{"formula": "Ag3BiTe4", "sg": "C2/m, No. 12", "case": "Ag_Te× defect (next to 5 Ag and 1 Bi), 24-atom cell", "xc": "r2SCAN+SOC", "DOS near EF (about ±0.4 eV) [states/eV per atom]": 0.415}
{"formula": "Y4Ge7", "sg": "P21", "case": "Sn substituting for Ge (site 2 of 7), 1 in 28", "xc": "HSE06 hybrid DFT", "remark": "doubtful: the cells may differ in a second way, such as a distortion that only some of them made, so their differences needn't come from the stated change", "substitution energy E_sub [eV]": 0.4}
{"formula": "Pd5Se4", "sg": "P2_1/c, No. 14", "case": "S_Se defect (site 1 of 2), 1 in 16", "xc": "GAM", "remark": "doubtful: it includes the strain energy of another functional's geometry", "substitution energy E_sub [eV]": 0.1}
{"formula": "La6Al7(10-11)", "sg": "R-3m, No. 166", "case": "5.0 Å film", "xc": "PET-OMAD-S (machine-learned potential)", "surface energy γ [J/m²]": 0.9}
{"formula": "Hf2Zr3C2N3", "sg": "R3m", "case": "B substituting for C (next to 3 Hf and 3 Zr), 1 in 8", "xc": "r2SCAN meta-GGA", "DOS near EF (about ±0.4 eV) [states/eV per atom]": 0.219}
{"formula": "RhAuGa3", "sg": "C2/m", "case": "(110) surface, 8.7 Å film", "xc": "optB88-vdW", "remark": "doubtful: it includes the strain energy of another functional's geometry", "surface energy γ [J/m²]": 0.7}
{"formula": "CeNi2P2", "sg": "I4/mmm, No. 139", "case": "V_Ce× defect, 25-atom cell, from the pure elements", "xc": "PET-OMat-S (machine-learned potential)", "formation energy [eV]": 3.7}
{"formula": "V3W3Mo2(100)", "sg": "Immm, No. 71", "case": "6.1 Å film", "xc": "HSE06 hybrid DFT", "calculated energy gap [eV]": 0.0}
{"formula": "CsPO2H2", "sg": "Pnma, No. 62", "xc": "WC", "remark": "doubtful: it includes the strain energy of another functional's geometry", "E_f [eV/atom]": -1.4}
{"formula": "Cs2CdAsH(100)", "sg": "P2_1/m, No. 11", "case": "7.2 Å film", "xc": "N12-SX", "electron affinity (EA) [eV]": 1.0}
{"formula": "NbMoS2Se2", "sg": "Cm, No. 8", "case": "sheet, 1 layer", "xc": "TM", "remark": "doubtful: it includes the strain energy of another functional's geometry", "E_f [eV/atom]": -0.9}
{"formula": "C15 LaRh2", "sg": "Fd-3m", "case": "Au substituting for Rh, 1 in 16", "xc": "HSE06 hybrid DFT", "substitution energy E_sub [eV]": 0.2}
{"formula": "titanium(II) oxide (TiO)", "sg": "P-62m, No. 189", "case": "Ge_Ti defect (6-fold site), 1 in 18", "xc": "GFN1-xTB (tight binding)", "DOS near EF (about ±0.4 eV) [states/eV per atom]": 1.308}
{"formula": "Ba2Bi2O2Te3", "sg": "C2/m, No. 12", "xc": "SevenNet-0 (machine-learned potential)", "arithmetic mean of the Voigt and Reuss shear moduli [GPa]": 12.07, "VRH Young's modulus [GPa]": 31.29, "ν (Hill average)": 0.296, "longitudinal wave velocity of the polycrystalline aggregate [km/s]": 2.532, "isotropic aggregate VS [km/s]": 1.362, "Debye temperature from elastic constants [K]": 143.5}
{"formula": "ZnMoF6(11-20)", "sg": "R-3, No. 148", "case": "5.2 Å film", "xc": "DFT (PBEsol)", "electron affinity (EA) [eV]": 4.7}
{"formula": "HfCuZn(11-20)", "sg": "P-6m2, No. 187", "case": "10.7 Å film", "xc": "HSE06 hybrid DFT", "calculated energy gap [eV]": 0.0}
{"formula": "Mg2Cu3P", "sg": "P6_3/mmc, No. 194", "case": "As_P defect, 1 in 6", "xc": "r2SCAN meta-GGA", "substitution energy E_sub [eV]": 0.3}
{"formula": "Fe2Pd8Sb(001)", "sg": "C2/m, No. 12", "case": "11.8 Å film", "xc": "DFT (PBEsol)", "net magnetization [μ_B/atom]": 0.7}
{"formula": "BaPdSn3", "sg": "I4mm, No. 107", "case": "Pd_Sn× defect (8-fold site), 25-atom cell", "xc": "HSE06 hybrid DFT", "DOS near EF (about ±0.4 eV) [states/eV per atom]": 0.342}
{"formula": "ordered Sn0.25Si0.25Ge0.5(10-10)", "sg": "P-3m1, No. 164", "case": "10.7 Å film, hydrogen-capped", "xc": "r2SCAN meta-GGA", "slab thickness between the outermost non-H nuclei [Å]": 9.681, "smallest separation between two non-hydrogen atoms [Å]": 2.332}
{"formula": "La4Ni3Sb8", "sg": "Fmm2", "case": "neutral Sb vacancy (site 2 of 3), 30-atom cell", "xc": "r2SCAN meta-GGA", "mean outward relaxation of the nearest neighbours around the defect [Å]": -0.011, "greatest distance moved by any host atom [Å]": 0.053}
{"formula": "Co2PtTe6(11-20)", "sg": "P-31m, No. 162", "case": "10.0 Å film", "xc": "DFT (PBEsol)", "surface energy γ [J/m²]": 0.8}
{"formula": "MnPd2Ga", "sg": "I4/mmm", "xc": "vdW-DF2", "calculated energy gap [eV]": 0.0}
{"formula": "Sc4SiSe3", "sg": "I4/mmm, No. 139", "xc": "DFT (PBEsol)", "volume per atom [Å³ per atom]": 20}
{"formula": "TiNbWAl9", "sg": "Cm, No. 8", "case": "V_Al× defect (next to 8 Al, 1 Nb and 3 Ti), 36-atom cell", "xc": "DFT (PBEsol)", "DOS near EF (about ±0.4 eV) [states/eV per atom]": 0.348}
{"formula": "Fe4Ru8MgInGa2", "sg": "I4/mmm", "xc": "TM", "net magnetization [μ_B/atom]": 0.7}
{"formula": "CrMn2Co", "sg": "P4/mmm", "case": "(110) surface, 6.0 Å film", "xc": "r2SCAN meta-GGA", "remark": "doubtful", "DOS near EF (about ±0.2 eV) [states/eV per atom]": 0.604, "near-EF spin polarization [%]": -29.06, "maximum local spin moment [μ_B]": 3.427}
{"formula": "Li2MgTiO4(100)", "sg": "I-4m2, No. 119", "case": "6.0 Å film", "xc": "HSE06 hybrid DFT", "calculated energy gap [eV]": 3.7}
{"formula": "V5Co8", "sg": "R-3m, No. 166", "xc": "r2SCAN meta-GGA", "remark": "doubtful", "bulk modulus B0 [GPa]": 168}
{"formula": "chalcopyrite magnesium germanium diphosphide", "case": "Rh_Ge defect, 1 in 8", "xc": "MGGAC", "total magnetic moment per cell [μ_B]": 1.004, "maximum local spin moment [μ_B]": 0.386}
{"formula": "Ba2Hf3O8", "sg": "C2/m, No. 12", "xc": "DFT (PBEsol)", "remark": "without LO-TO splitting", "maximum zone-center phonon frequency (no LO-TO splitting) [1/cm]": 661}
{"formula": "Cd8S2Se5Te", "sg": "Cm, No. 8", "case": "Te_Se× defect (site 5 of 5), 32-atom cell, from the pure elements", "xc": "HSE06 hybrid DFT", "formation energy [eV]": 0.5}